In2GaN3 (space group P3m1), substitutional tin on the indium site (site 4 of 4), 1 of 12 replaced
functional: PET-OMat-S (machine-learned potential)
substitution energy E_sub: 0.17 eV

molybdenum mononitride (MoN) (space group P63/mmc), substitutional titanium on the molybdenum site (site 1 of 2), 1 of 16 replaced
functional: PET-OMAD-S (machine-learned potential)
substitution energy E_sub: -3.12 eV

NbWMo2S8 (space group P1), P substituting for S (site 6 of 8), 1 in 16
functional: PET-MAD-S 1.6 (machine-learned potential)
remark: doubtful: it includes the strain energy of another functional's geometry
substitution energy E_sub: 1.74 eV

MnAl12 (space group Im-3), substitutional germanium on the aluminum site, 1 of 24 replaced
functional: PBEsol
substitution energy E_sub: 0.23 eV

Sc2Ge2Te5 (space group P-3m1), substitutional phosphorus on the tellurium site (next to 3 Sc), 1 of 20 replaced
functional: rev-vdW-DF2
substitution energy E_sub: 1.43 eV

chalcopyrite zinc germanium arsenide, substitutional selenium on the arsenic site, 1 of 16 replaced
functional: MACE-MPA-0 (machine-learned potential)
substitution energy E_sub: -0.14 eV

LiAg2Ga (space group Fm-3m), substitutional tin on the gallium site, 1 of 8 replaced
functional: vdW-DF
remark: doubtful: it includes the strain energy of another functional's geometry
substitution energy E_sub: 0.22 eV

Hf4CN2 (space group I4/mmm), substitutional boron on the nitrogen site, 1 of 10 replaced
functional: LDA
substitution energy E_sub: 3.32 eV

WMoS3Te (space group P3m1), substitutional bismuth on the tellurium site, 1 of 4 replaced
functional: vdW-DF
remark: doubtful: it includes the strain energy of another functional's geometry
substitution energy E_sub: 1.10 eV

NbWSe3Te (space group Pm), As substituting for Te (next to 3 W), 1 in 4
functional: rev-vdW-DF2
remark: doubtful: it includes the strain energy of another functional's geometry
substitution energy E_sub: 0.79 eV

calcite-type gallium borate, substitutional silicon on the boron site, 1 of 8 replaced
functional: r2SCAN+rVV10
substitution energy E_sub: 3.29 eV

SnSiGe2 (space group P-4m2), substitutional arsenic on the germanium site, 1 of 16 replaced
functional: PBEsol
substitution energy E_sub: 0.33 eV

Ta3Ru5B2 (space group P4/mbm), substitutional titanium on the tantalum site (8-fold site), 1 of 12 replaced
functional: r2SCAN
substitution energy E_sub: -0.96 eV

GeSi2C2Sn (space group I-4m2), Bi substituting for Ge, 1 in 5
functional: revPBE
remark: doubtful: it includes the strain energy of another functional's geometry
substitution energy E_sub: 2.25 eV

Hf5VC2N4 (space group Cm), substitutional zirconium on the hafnium site (site 3 of 5), 1 of 15 replaced
functional: PET-OMat-S (machine-learned potential)
substitution energy E_sub: 0.03 eV

cesium peroxide (CsO) (space group Immm), substitutional chlorine on the oxygen site, 1 of 16 replaced
functional: r2SCAN
substitution energy E_sub: -0.39 eV

In2AlSb3 (space group I-4m2), substitutional gallium on the aluminum site, 1 of 5 replaced
functional: r2SCAN
substitution energy E_sub: 0.10 eV

Y5Si3 (space group P63/mcm), substitutional indium on the silicon site, 1 of 12 replaced
functional: r2SCAN
remark: doubtful: it includes the strain energy of another functional's geometry
substitution energy E_sub: 0.87 eV

Ge3Si3N8 (space group Cc), substitutional aluminum on the germanium site (site 3 of 3), 1 of 6 replaced
functional: PBE
substitution energy E_sub: -1.22 eV

Ga3AlSb4 (space group Pmm2), substitutional tellurium on the antimony site (next to 2 Al and 2 Ga), 1 of 16 replaced
functional: PBEsol
remark: doubtful
substitution energy E_sub: 0.29 eV

In3Ga3As4Sb2 (space group P3m1), substitutional germanium on the antimony site (next to 4 Ga), 1 of 6 replaced
functional: PET-OMat-S (machine-learned potential)
substitution energy E_sub: 0.31 eV

InGaTe2 (space group P-6m2), P substituting for Te (next to 3 Ga), 1 in 16
functional: vdW-DF-cx
remark: doubtful: it includes the strain energy of another functional's geometry
substitution energy E_sub: 0.81 eV

GaAlO3, substitutional mercury on the gallium site in a sheet, 1 of 7 replaced
functional: r2SCAN+rVV10
remark: doubtful: it includes the strain energy of another functional's geometry
substitution energy E_sub: 5.74 eV

Ba2ZrPbO6 (space group Fm-3m), substitutional lanthanum on the barium site, 1 of 8 replaced
functional: PET-OMat-S (machine-learned potential)
substitution energy E_sub: -1.13 eV